Task: estimate the r2SCAN+D3(BJ) result for trigonal PdS8SrV2 (#147) (remark: without LO-TO splitting).
Answer: top zone-centre optical mode 535 1/cm

Q: What does r2SCAN meta-GGA give for ScAgZnAl (F-43m)?
A: The volume is 16.9 Å³/atom.

Q: What does HSE06 hybrid DFT give for ZrCdGa2 (P4/mmm) (at 1.5 GPa)?
A: The computed band gap is 0.00 eV.

Task: estimate the HSE06 hybrid DFT result for monoclinic CFO3Rb2Tl (#11).
Answer: formation enthalpy -1.78 eV per atom

Q: What does PET-OMAD-S (machine-learned potential) give for MgCd3Se4 (P-43m) (remark: without LO-TO splitting)?
A: The top zone-centre optical mode is 270 1/cm.

Q: What does r2SCAN meta-GGA give for tetragonal AgBiOSe (#129) (-1.5% biaxial strain in the (110) plane)?
A: The strain energy per atom is 4.156 meV per atom and the average in-plane normal stress (+ tensile, − compressive) is -2.386 GPa.

Task: estimate the DFT (PBEsol) result for rhombohedral H2PtSr (#166).
Answer: computed minimum direct band gap 1.282 eV

Q: What does HSE12 give for Hg7Se6Te (R3m) (at 1 GPa)?
A: The computed band gap is 0.00 eV.

Q: What does MACE-MPA-0 (machine-learned potential) give for monoclinic AgAl6CuNi4 (#12)?
A: The volume is 12.9 Å³/atom.

Task: estimate the r2SCAN meta-GGA result for Ag2ZnTiTe4 (I-4).
Answer: volume 30.8 Å³/atom

Q: What does PET-OMAD-S (machine-learned potential) give for Y2AgSn (P4/mmm)?
A: The volume is 24.3 Å³/atom.

Q: What does SevenNet-0 (machine-learned potential) give for orthorhombic As2Ga3InP2 (#38)?
A: The formation enthalpy is -0.33 eV per atom.

Task: estimate the HSE12s result for tetragonal Ca2SiSr (#123) (on the lattice of SrCa2Ga).
Answer: computed band gap 0.00 eV

Task: estimate the r2SCAN meta-GGA result for trigonal Fe7Mn2 (#162) (remark: not the ground state; doubtful).
Answer: D(E) averaged from about 0.2 eV below to about 0.2 eV above E_F 1.569 states/eV per atom

Q: What does r2SCAN meta-GGA give for orthorhombic Al5Hf (#65) (-1% uniaxial strain along [001])?
A: The lowest zone-center optical phonon frequency (negative if imaginary) is 151.1 1/cm.

Q: What does r2SCAN meta-GGA give for rhombohedral Ni5Sn (#155)?
A: The volume is 11.9 Å³/atom.